Computed values

r²SCAN predicts that triclinic Ti₁₅SiO₃₂ [P1] has an incompressibility of 181 GPa.
Measurements on Zr (α (hcp), P63/mmc) find a mean surface energy of 1.9 J/m². r2SCAN+rVV10 gives a (20-23)-oriented surface of α-Zr a γ_surf of 1.99 J/m^2.
HSE06 predicts that monoclinic Ag₂Ga₂TeS₃ [C2] has a theoretical Eg^dir of 1.91 eV and a theoretical band gap with SOC of 1.86 eV.
r2SCANh gives tetragonal Ba₈CaZn₇As₈F₈ [I-4m2] an E_f of -2.18 eV/atom.
r2SCAN+rVV10 predicts that orthorhombic Cs₂Hg₃Se₄ [Ibam] (remark: with most of the surface rearranged) has an elongation of the equilibrium crystal shape of 1.119, a flatness of the equilibrium crystal shape of 1.16, a relative area of the most exposed facet family in the Wulff construction of 43 %, a surface energy weighted by Wulff facet area fractions of 0.31 J/m^2, an energy of formation of a 5 nm nanocrystal of -0.674 eV/atom and a Wulff crystal sphericity of 0.94.
r2SCAN+rVV10 gives the (010) surface of Cu2CdSnTe3Se [Cm] a γ_surf of 0.61 J/m^2.
r2SCAN+rVV10 predicts that Ba2Ca2As2O [I4/mmm] has a mean atomic volume of 26.6 Å3/atom.
r2SCAN+U with independent particles and r2SCAN+U's gap, where absorption reaches 1 per μm gives inverse trirutile Cr2WO6 [P42/mnm] (gap: own, wavelength: 589, thickness: 500) (remark: by direct transitions alone, 0.62 eV above the indirect gap) an E(α = 1 μm⁻¹) of 2.40 eV.
r2SCAN+D4 gives rhombohedral Bi₃SbTe₆ [R3m] an incompressibility of 27 GPa.
r²SCAN gives orthorhombic Sr₃Pt₃Zn₂ [Cmcm] a mean atomic volume of 23.1 Å3/atom.
r²SCAN gives orthorhombic AlTaO₄ [Cmmm] a total magnetic moment per atom of 0.00 μ_B/atom.
r²SCAN predicts that tetragonal YPt₂Al₂ [I4/mmm] has a total magnetic moment per atom of 0.00 μ_B/atom.
r²SCAN predicts that a (21-30)-oriented surface of hexagonal Ti₂GaO [P6₃/mmc] has a work function φ of 3.42 eV.
PBEsol predicts that tetragonal Zr₂Si [I4/mcm] has an incompressibility of 135 GPa.
r²SCAN predicts that the (001) surface of In2SeS2 [I41/amd] has a γ_surf of 0.23 J/m^2.
Experiment gives Rh4Si5 (P21/m) a density of 7.32 g/cm³ (Rh4Si5 type). r²SCAN gives monoclinic Rh₄Si₅ [P2₁/m] a crystal density of 7.20 g/cm^3, a signed distance to the hull of all other phases (positive above) of -1 meV atom⁻¹, a cohesive energy (E_coh) of 5.77 eV/atom and an electronic density of states at the Fermi level N(EF) of 0.13 per eV per atom.
r2SCAN0 gives cubic Ca₆ZrO₈ [Fm-3m] a total magnetic moment per atom of 0.00 μ_B/atom.
r²SCAN predicts that the (210) surface of ScRhTe [F-43m] has a γ_surf of 1.21 J/m^2.
HSE06 predicts that HgCd3Se4 [P-43m] has an E_f of -0.65 eV/atom.
r2SCAN+U+rVV10 gives rhombohedral ZnMnCl₄ [R-3m] (remark: with most of the surface rearranged) an elongation of the equilibrium crystal shape of 1, a flatness of the equilibrium crystal shape of 1.911, a relative area of the most exposed facet family in the Wulff construction of 37 %, a surface energy weighted by Wulff facet area fractions of 0.25 J/m^2, an energy of formation of a 5 nm nanocrystal of -1.432 eV/atom and a Wulff crystal sphericity of 0.89.
r²SCAN gives monoclinic Ti₄N₃ [C2/m] a total magnetic moment per atom of 0.00 μ_B/atom.
r²SCAN gives hexagonal PrAuIn [P-62m] an E_f of -0.84 eV/atom.
r²SCAN gives a Cu interstitial defect (Cuᵢ) in orthorhombic MgSnN₂ [Pna2₁] a change in cell volume induced by one extra copper atom of 19.1 Å³ and a change in total magnetization of the cell upon insertion of one Cu atom of 0.00 Bohr magnetons.
r²SCAN predicts that TaMo4Si3 [I4/mcm] has a total magnetic moment per atom of 0.00 μ_B/atom.